Within transition-state theory on rev-vdW-DF2//r²SCAN+rVV10, the etch step (*O)3SiF + HCl(g) → (*O)2SiClF + *OH (HCl breaking the Si-O back bond) on amorphous SiO2 with a free OH density of 1.4 nm⁻² (site: Si, initial bonds: F 1.58 Å, O 1.62 Å, O 1.64 Å, O 1.66 Å, bond broken: 1.66 Å, cell area: 1.45 nm²) (remark: r2SCAN+rVV10 missed its lab check on barriers; one patch of a glass that a learned potential made; one site of one small amorphous model; the surface is metastable, as it has a lower form) is found to have a log10 of the rate of crossing the barrier in s⁻¹ (from the gas at 1 Torr, per free site, 25 °C) of -8.3, a log10 of the rate of crossing the barrier in s⁻¹ (from the gas at 1 Torr, per free site, 250 °C) of -3.8, a log10 of the rate of crossing the barrier in s⁻¹ (from the gas at 1 Torr, per free site, 600 °C) of -1.3, a log10 of the rate constant of crossing the barrier in s⁻¹ (from the adsorbed state, 25 °C) of -3.3, a log10 of the rate constant of crossing the barrier in s⁻¹ (from the adsorbed state, 250 °C) of 3.0 and a log10 of the rate constant of crossing the barrier in s⁻¹ (from the adsorbed state, 600 °C) of 6.3.
Within transition-state theory on rev-vdW-DF2//r²SCAN+rVV10, the reaction Si2H6(g) → Si2H5* + H* (dissociative adsorption) at two neighbouring rebonded atoms at a step's foot (bare Si and bare Si) on otherwise H-terminated Si(001)-(2×1) with rebonded SB steps (lateral cell area of 4.73 nm²) (remark: r2SCAN+rVV10 missed its lab check on barriers) is found to have a log10 of the rate of crossing the barrier in s⁻¹ (from the gas at 1 Torr, per free site, 1000 °C) of 4.6.
Within transition-state theory on r²SCAN+rVV10, the etch step (*Ge)(*Si)GeCl2 + Cl2(g) → (*Si)GeCl3 + *GeCl (Cl2 breaking the Ge-Ge back bond; once the site has reacted with 1 Cl2) on (100)-oriented Si0.5Ge0.5 with a 2×1 surface whose dimer atoms each carry one Cl (at the Ge that starts bonded to Cl at 2.18, Cl at 2.27, Si at 2.44 and Ge at 2.52 Å, whose 2.52 Å bond breaks, 1.22 nm² cell) (remark: this method missed its lab check on barriers; a lower path may exist; includes the strain of a crowded layer; one random arrangement of the alloy) is found to have a log10 of the rate of crossing the barrier in s⁻¹ (from the gas at 1 Torr, per free site, 25 °C) of -4.1, a log10 of the rate of crossing the barrier in s⁻¹ (from the gas at 1 Torr, per free site, 250 °C) of -1.2 and a log10 of the rate of crossing the barrier in s⁻¹ (from the gas at 1 Torr, per free site, 600 °C) of 0.4.